Computed values

binary-encounter-Bethe (BEB) theory on Hartree-Fock orbitals with an ωB97M-V threshold run on gaseous Mo(PF3)5, name: pentakis(trifluorophosphine)molybdenum (remark: not checked against measurements; Hartree-Fock's electronic state may differ from DFT's) finished: total cross section for ionization by electron impact at 10 eV = 0.430 Å², total cross section for ionization by electron impact at 12 eV = 1.32 Å², total cross section for ionization by electron impact at 15 eV = 2.58 Å², total cross section for ionization by electron impact at 20 eV = 5.17 Å², total cross section for ionization by electron impact at 30 eV = 13.3 Å², total cross section for ionization by electron impact at 50 eV = 22.9 Å²
DD-r2SCAN run on baddeleyite-type HfO2, Mn-on-Hf substitution, spin-polarized, total moment 3 μB at charge state 0 and 4 μB at charge state -1 (remark: such values missed their lab check) finished: PL band width W(0 K) for electron capture by the 0 state = 0.62 eV
PBEsol run on anatase TiO2 co-doped with 4 Al and 4 Sb on Ti sites per 8 formula units, lowest-energy configuration found, relaxed to zero stress, space group P2/c, parent anatase axes with a ≤ b, single domain at 0 K and constant strain (remark: the same calculation in r2SCAN+rVV10 missed its lab check) finished: ⟨εs⟩ = 9.35, static dielectric tensor component εaa = 9.78, static permittivity εb = 9.78, εc(0) = 8.48
r2SCAN+rVV10 run on methylated amorphous SiO2 with 2.8 Si-CH3/nm² and 1.4 OH/nm² (model of SiOCH), reaction O-H* + Hf(MeCp)2Me(OMe) → O-Hf(MeCp)2Me* + MeOH (Hf(MeCp)2Me(OMe) = methoxo(methyl)bis(methylcyclopentadienyl)hafnium), simulation cell cross-section 1.45 nm² (remark: one patch of a glass that a learned potential made; the slab may have a lower form) finished: d(Hf–O) of the new bond in the product = 1.99 Å
HSE06 on r2SCAN+rVV10 geometries run on Er-doped, O-deficient anatase TiO2 (2 Er_Ti + 1 V_O in 16 f.u.), most favorable arrangement found, no external stress (remark: the same calculation in r2SCAN+rVV10 missed its lab check; the rutile cell can't hold a distortion that may lower it; the anatase cell is probably only metastable; these methods wrongly put other TiO2 phases below rutile) finished: ΔE vs. rutile = -78.5 meV per formula unit
optB86b-vdW on r2SCAN geometries run on Ti2AlN (space group P63/mmc), Cu diffusing by the vacancy mechanism, on the Al sublattice, in a pair with one Al vacancy (remark: the same calculation in r2SCAN missed its lab check) finished: Ea for diffusion at constant cv = 0.81 eV
optB88-vdW//rev-vdW-DF2 run on surface reaction CHOH_ads → COH_ads + H_ads on single-crystal Cu(111) (remark: the same calculation in rev-vdW-DF2 missed its lab check) finished: ETS − EIS, with the adsorbed reactant as initial state = 0.87 eV
RPBE + harmonic transition-state theory on rescaled rev-vdW-DF2 geometries and vibrations run on inward diffusion of C at the Ru(0001) surface, 1.7 C atoms/nm², from its most stable site on the surface to that up to 2.15 Å deep finished: log₁₀[k(200 °C)/s⁻¹] = -3.7, log₁₀[k(300 °C)/s⁻¹] = -0.8, log₁₀[k(400 °C)/s⁻¹] = 1.2
HSE06 run on β-Si3N4 (space group P63/m), interstitial H next to interstitial O, charge 0, spin 1/2, about C1 symmetry, nucleus: H with 1 O at 0.97 Å, part of the defect, 0.97 Å from the atom with the most spin (remark: this charge is never the stable one) finished: ¹H A-tensor principal component of least magnitude = 18.9 MHz, intermediate-magnitude principal value of the ¹H hyperfine tensor = -58.9 MHz, largest-magnitude principal value of the ¹H hyperfine tensor = -95.4 MHz
a collision-limit estimate on CCSD(T)//PBE0-D3(BJ) run on the gas-phase reaction Mg(CF3)2 → Mg(CF3) + CF3 (remark: not checked against measurements) finished: upper-limit estimate of log10(k∞ / s⁻¹) at T = 200 °C = -11.1, upper-limit estimate of log10(k∞ / s⁻¹) at T = 300 °C = -5.9, upper-limit estimate of log10(k∞ / s⁻¹) at T = 400 °C = -2.3
transition-state theory on r2SCAN+rVV10 run on clean C54-TiSi2(001), reaction BuPO3H2 → O2P(OH)Bu* + H* (by O-H scission; BuPO3H2 = butylphosphonic acid), in-plane cell area 1.57 nm², pressure of the gas 10 Pa (remark: this method missed its lab check on sticking probabilities; the slab has a lower form) finished: Ea(from adsorbed state, 250 °C) in the Arrhenius rate law = 0.37 eV, log10 of the attempt frequency for reaction from the adsorbed state in s⁻¹ at 250 °C = 13.7, lg(k/s⁻¹) for the reaction starting from the adsorbed state, 250 °C = 10.2, log10 of the reactive sticking probability at 250 °C = 0.0
r2SCAN+rVV10 run on Ce-alloyed polar Pca2₁ HfO2 with Ce on 6.25% of cation sites, ε = +3% (biaxial), (111) film, Hf30Ce2O64 SQS supercell, uniform P reversal along the tetragonal-mediated path (remark: the tetragonal structure is distorted) finished: V/N_cation at the transition state = 34.54 Å³, calculated energy band gap (at the transition state) = 2.38 eV
optB88-vdW//rev-vdW-DF2 run on surface reaction BHCl_ads → BCl_ads + H_ads on single-crystal Mo(110) (remark: the same calculation in rev-vdW-DF2 missed its lab check) finished: ETS − EIS, with the adsorbed reactant as initial state = 0.25 eV
a collision-limit estimate on ωB97M-V//PBE0-D3(BJ) run on gas-phase reaction PbCl2 → PbCl + Cl (remark: not checked against measurements; spin-orbit coupling is treated only roughly) finished: upper-limit estimate of log10(k∞ / s⁻¹) at T = 200 °C = -20.0, upper-limit estimate of log10(k∞ / s⁻¹) at T = 300 °C = -13.8, upper-limit estimate of log10(k∞ / s⁻¹) at T = 400 °C = -9.4
RPBE on r2SCAN geometries run on TiN (space group Fm-3m), Na diffusing by the vacancy mechanism, on the Ti sublattice, in a pair with one Ti vacancy (remark: not checked against measurements; activation energies built on it missed their lab check) finished: Em (3D) = 3.49 eV, highest transition-state energy among the impurity hops, referenced to the ground-state impurity–vacancy complex = 2.27 eV
r2SCAN+rVV10 on rev-vdW-DF2 geometries run on adsorbate-free Pt(111) surface, ordered monolayer of the thiol C11H24S (R-SH → RS* + ½ H2, R = undecyl), 1-molecule cell, 3.75 molecules/nm² (remark: not checked against measurements) finished: ΔE_rxn per molecule (vs uncoated surface + gas, negative if favourable) = -2.66 eV, Φ_bare = 5.83 eV
ωB97M-V//ωB97X-D3(BJ) run on gas-phase dissociative electron attachment e⁻ + Pt(MeCp)Me → PtMe⁻ + MeCp (remark: not checked against measurements; a ground state's spin is unsure) finished: 0 K thermochemical threshold energy = 1.09 eV
r2SCAN run on Sn-substituted InP (F-43m, 1.56% Sn occupancy on the In site, 3.1×10²⁰ cm⁻³), non-SOC calculation, ordered array of charge-neutral dopants, undoped r2SCAN+rVV10 cell parameters (remark: the same calculation in HSE06 missed its lab check; the sampled k-points may miss some valleys) finished: upward shift of the absorption onset energy (pristine host, same electron density, uniform neutralising background) = 0.887 eV, Drude effective mass of the pure host with as many conduction electrons on a homogeneous positive background = 0.258 m0, bare plasma frequency ωp of the dopant-free host with equally many electrons in jellium = 1.28 eV
LAK on r2SCAN geometries run on amorphous In-Zn oxide (In:Zn = 1:2), O atom (neighbours Zn at 1.90 Å (which has 4 O), Zn at 1.98 Å (3 O), Zn at 2.01 Å (4 O), In at 2.36 Å (6 O); 3.77 Å from the defect) at an O vacancy holding one H (charge 0; as H on metal; the missing O was bonded to 1 In and 3 Zn; nearest metals Zn at 2.0 Å, Zn at 2.2 Å, Zn at 2.3 Å, In at 2.4 Å and Zn at 2.7 Å) (remark: not checked against measurements; a learned potential made the glass; it may ionize in a larger cell; this form is never the stable one in HSE06) finished: ¹⁷O isotropic hfcc = -58.6 MHz, oxygen-17 principal hyperfine parameter A of smallest magnitude = -46.5 MHz, principal ¹⁷O hyperfine coupling constant of intermediate magnitude = -46.7 MHz, principal ¹⁷O hyperfine coupling constant of largest magnitude = -82.7 MHz
harmonic transition-state theory on rev-vdW-DF2 run on reaction Rh(Cp)* + H* → Rh* + CpH* on Rh(111) (remark: this method missed its lab check on barriers; the path may rise further; a lower path, on which other bonds change too, may exist; only an estimate, as no saddle converged) finished: log10 of the forward rate constant in s⁻¹ at 200 °C, per site at unit coverages = -4.4, log10 of the forward rate constant in s⁻¹ at 300 °C, per site at unit coverages = -1.3, log10 of the forward rate constant in s⁻¹ at 400 °C, per site at unit coverages = 0.9, log10 of the reverse rate coefficient in s⁻¹ per surface site at 300 °C, for unit coverages of the reacting species = 6.6
r2SCAN+rVV10 run on otherwise H-covered Si(001)-2×1, band of the antisymmetric Ge-H stretch of GeH3 bonded to Ge (4 modes per cell) at the reacting site after the step Ge2H6(g) → GeH3* + GeH3* (at neighbouring atoms of two dimers in one row (bare Ge and bare Ge)), 2.4 nm² cell (remark: not checked against measurements; this method's intensities are noisy on Si and Ge, and weak ones by twofold or more; the product may have lower forms) finished: integrated IR absorption intensity per cell, polarised along the surface normal = 28 km/mol
RPBE run on B segregant at the Al-terminated Ir(111)/α-Al2O3(0001) coincidence interface, areal solute density 1/0.77 nm⁻², commensurate 3:1 surface cells, θ = 30°, ε(Al2O3) = -1.1%, -1.1% (remark: not checked against measurements; an idealized interface, with no sites tried inside the Al2O3; the cell's two interfaces act on each other across the thin layer) finished: segregation energy at the most stable site, relative to an interstitial site in bulk Ir (negative = favorable segregation) = -1.43 eV
PBEsol ΔSCF on r2SCAN+rVV10 geometries run on bare Co(0001) slab, C atom (in C5MoO5; bonded to O and Mo, and to 3 Co of the surface; one of 2 alike) of reacted Mo(CO)6 (split into C5MoO5 (on Co) and CO (on Co)), adsorbed at an areal density of 1.19/nm² (remark: not checked against measurements; other products may be lower) finished: C 1s core-level shift (work function of the adsorbate-free surface added) with respect to C bound to O and Mo in gaseous molybdenum hexacarbonyl = -2.97 eV
r2SCAN ΔSCF run on amorphous InGaZnO_x (In/Ga/Zn molar ratio 1/1/2), O atom (of a hydroxyl; neighbours Ga at 2.07 Å (which has 5 O), In at 2.21 Å (6 O), In at 2.46 Å (5 O); H at 0.986 Å; 0.99 Å from the defect) at interstitial H (charge -1; as a hydroxyl; nearest metals Ga at 2.5 Å, In at 2.7 Å, Ga at 2.8 Å, In at 3.0 Å and Zn at 3.1 Å) (remark: a learned potential made the glass; the structure isn't a minimum in HSE06; metals trap two of the electrons, and in HSE06 such forms are almost never as stable as charge +1; includes a lasting rearrangement of the glass; without the cell's charged background, about 0.2 eV higher per unit of positive charge) finished: EB(O 1s) − ⟨EB(O 1s, defect-free film)⟩ = 1.29 eV
ωB97M-V//ωB97X-D3(BJ) run on gaseous ZnEt(NEt2), name: (diethylamido)(ethyl)zinc (remark: not checked against measurements) finished: vertical IE = 7.34 eV, adiabatic ionization energy = 7.12 eV
r2SCAN-D4//ωB97X-D3(BJ) run on splitting of a free MnOF molecule into neutral MnF and O fragments (remark: not checked against measurements) finished: dissociation energy at 0 K = 4.28 eV
transition-state theory on RPBE//r2SCAN+rVV10 run on Si0.5Ge0.5(100) 2×1 with a single F bonded to each dimer atom, etch step F2(g) → F (on a further Ge and a further Ge) + F (on its neighbour Si), with the surface's Ge-Ge parted (the first reaction of F2 near the Ge-Si back bond of (*Si)2GeF2; once the site has reacted with 1 F2), starting geometry around one Ge atom: Ge-F bonds of 1.72 and 1.77 Å, Ge-Si bonds of 2.39 and 2.40 Å, in a cell of 1.22 nm² (remark: r2SCAN+rVV10 missed its lab check on barriers; another bond may react more easily; one random arrangement of the alloy; the saddle may be that of another motion) finished: log10 of the rate per empty site in s⁻¹ for gas-phase reactant at 1 Torr crossing the barrier at 25 °C = -2.2, log10 of the rate per empty site in s⁻¹ for gas-phase reactant at 1 Torr crossing the barrier at 250 °C = 0.1, log10 of the rate per empty site in s⁻¹ for gas-phase reactant at 1 Torr crossing the barrier at 600 °C = 1.5
r2SCAN run on a-Ga-Zn-O (cation ratio Ga:Zn = 5:1), O atom (neighbours Ga at 1.93 Å (which has 5 O), Ga at 1.93 Å (4 O), Ga at 2.00 Å (5 O); 2.69 Å from the defect) at an O vacancy holding one H (charge +1; as H on metal; the missing O was bonded to 3 Ga; nearest metals Ga at 1.8 Å, Ga at 2.2 Å, Ga at 2.4 Å, Ga at 3.3 Å and Ga at 3.5 Å) (remark: not checked against measurements; a learned potential made the glass; without the cell's charged background, about 0.2 eV higher per unit of positive charge; with the core hole its sign may differ) finished: O 1s binding energy shift in the initial-state approximation, relative to the O mean in the pristine film = 0.46 eV, initial-state O 1s core-level binding energy shift relative to the same atom in the defect-free structure = 0.56 eV
ωB97X-D3(BJ) run on gaseous RhCp(C2Me2), name: (2-butyne)(cyclopentadienyl)rhodium finished: ZPVE = 4.670 eV
r2SCAN-D4//PBE0-D3(BJ) run on gas-phase reaction SnCl4(thf) → SnCl4 + THF, thf: tetrahydrofuran (remark: not checked against measurements) finished: BDE at 298 K = 51.7 kJ mol⁻¹
RPBE//r2SCAN+rVV10 run on otherwise uncovered Si0.75Ge0.25(001)-2×1, commensurate with the silicon lattice at −1.0% strain, reaction H* + H* → H2(g) (recombinative desorption) at neighbouring atoms of two dimers in one row (Si-H and Ge-H), periodic surface cell, 2.36 nm² (remark: not checked against measurements; one random arrangement of the alloy) finished: ΔE to the non-interacting products (reaction energy) = 0.82 eV, reaction energy ΔE before by-product desorption, products adsorbed = 0.84 eV, desorption energy of the gaseous product = -0.03 eV
ωB97X-D3(BJ) run on gaseous GeOI⁺, singlet, rearranged, cation of: iodooxogermanium finished: Hirshfeld charge of the germanium atom = 0.79 e, Hirshfeld charge of the oxygen atom = -0.24 e, Hirshfeld charge of the iodine atom = 0.45 e